Calculated properties

amorphous mixed oxide of indium, gallium and zinc in the atomic proportions 4:1:1, In atom (neighbours O at 2.10, 2.13, 2.14 and 2.15 Å; H at 1.85 Å; nearest metal In at 3.15 Å; 1.85 Å from the defect) at an O vacancy with one H 2.5 Å away (charge -1; as H on metal; the missing O was bonded to 4 In; the metals nearest to the vacant site are In at 1.9 Å, In at 2.0 Å, In at 2.0 Å, In at 2.4 Å and In at 3.7 Å); LAK on r2SCAN geometries (remark: such values missed their lab check, which had only other elements; a learned potential made the glass; the structure isn't a minimum in HSE06; it may ionize in a larger cell; metals trap two of the electrons, and in HSE06 such forms are almost never as stable as charge +1; includes a lasting rearrangement of the glass; the sign means little, as η is near 1); ¹¹⁵In nuclear quadrupole coupling constant (C_Q) 235 MHz; EFG tensor asymmetry 0.93
RuAl (3 1 1) surface [Pm3̄m], 16.2 Å slab, relaxed (1×1) cell, cleaved between planes 0.45 Å apart, Ru- and Al-terminated faces, Al atom 1.71 Å below the topmost atom of the Al-terminated face; r²SCAN (remark: r2SCAN probably overstates the clean faces' magnetism); z − z_bulk (z along the outward surface normal) -0.08 Å; in-plane displacement from the bulk position 0.03 Å; net Bader charge 1.92 e; d_min(Al-Ru) 2.544 Å; magnetic moment on the atom 0.02 μ_B
the reaction AlH3(N(CH3)3)* → AlH2(N(CH3)3)* + H* on Ir(111) precovered with 1.9 hfac per nm², 1.61 nm² cell, hfac: hexafluoroacetylacetonate; r2SCAN+rVV10//rev-vdW-DF2 (remark: the same calculation in rev-vdW-DF2 missed its lab check on clean surfaces' barriers); apparent activation barrier, referenced to the gas-phase reactant -5.54 eV
SiH₃N(CH₃)₂* on PF₃-precovered Si-terminated t-MoSi₂(112) (4.0 PF₃ per nm²), A = 1.24 nm²; rev-vdW-DF2 (remark: the surface itself rearranges; the layer rearranges into a lower form than its reference; an adsorbed state may be short-lived; the layer has a lower arrangement that the search missed; the search may have missed a lower arrangement of the layer); C–N bond length in the adsorbate 1.46 Å; N–Si bond length in the adsorbate 1.70 Å; d_max(Si-H) within the adsorbate 1.58 Å
SiF₂CH₃* → CH₃* + SiF₂* on the Si-terminated HfSi(210) surface (b < c < a); harmonic transition-state theory on rev-vdW-DF2 (remark: this method missed its lab check on barriers); 200 °C forward rate constant, log10(k/s⁻¹) 2.8; 300 °C forward rate constant, log10(k/s⁻¹) 4.6; 400 °C forward rate constant, log10(k/s⁻¹) 5.8; log10 of the reverse reaction rate per site in s⁻¹ at unit coverages and 300 °C 11.2
a Si vacancy near the interface of HfO2/SiO2 on Si0.75Ge0.25(001) strained to Si, 3.1 Å into the Si0.75Ge0.25 from interface 1, the upper (001) face of Si0.75Ge0.25 against SiO2; r²SCAN (remark: one site in one model; a metastable level in HSE06; the defect moves or rebonds away from this site; a nearby site is lower; a lower state of another sort isn't counted; the same calculation in HSE06 missed its lab check); trap energy ET − EV for the -1/-2 transition, with respect to the Si₀.₇₅Ge₀.₂₅ valence band 0.08 eV
gas-phase dissociative ionization e⁻ + LaCl2(OtBu) → LaCl(OtBu) + Cl⁺ + 2 e⁻; ωB97M-V//ωB97X-D3(BJ) (remark: not checked against measurements); 0 K thermochemical threshold energy 18.38 eV
free-standing (101) slab of monoclinic (P21/c) Hf₀.₅Zr₀.₅O₂ with 8 cation layers, Hf planes alternating with Zr planes, H₂O coverage: 3 per 41 Å² cell on each face; one-shot HSE06 on r2SCAN+rVV10 orbitals and geometries (remark: this method missed its lab check; sensitive to the arrangement of H; the k-mesh can miss a band edge); ionisation energy from the bulk band edge (mean of both faces) 6.84 eV
Hf₀.₅Zr₀.₅O₂ in the tetragonal P42/nmc phase with 9.38% scandium and 9.38% phosphorus substitution on the cation sublattice, fully relaxed, single Hf₁₃Zr₁₃Sc₃P₃O₆₄ SQS; GGA-PBEsol (remark: not checked against measurements; the tetragonal cell is distorted, and is tetragonal only on average; the cell is held, and may deform if free); average ion-clamped dielectric constant ε∞ 5.07
cubic Sc₂O₃, Ir_Sc center, lattice site of multiplicity 8 and Wyckoff letter a, bonded to 6 O, bond lengths averaging 2.12 Å; DD-RSH-CAM; PL FWHM (300 K, electron capture, initial charge +1) 0.71 eV
antipolar orthorhombic (Pbca) Hf₀.₇₅Zr₀.₂₅O₂ doped with 3.12 cat.% Ca, charge-compensated by oxygen vacancies on 1.56% of the O sites, fully relaxed, single Hf₂₃Zr₈CaO₆₃ SQS; HSE06 on r2SCAN+rVV10 geometries (remark: not checked against measurements); ΔE relative to the polar Pca2_1 phase -12.0 meV per formula unit
reaction Cu(Me-amd)* → Cu(CH3NC(CH3)NCH2)* + H* on Al/Cu-terminated η2-CuAl(001) (axes b < c < a), Me-amd: N,N'-dimethylacetamidinate; optB88-vdW//rev-vdW-DF2 (remark: this method puts whole depositions too far uphill); reaction energy E_rxn, non-interacting separate adsorbates -0.08 eV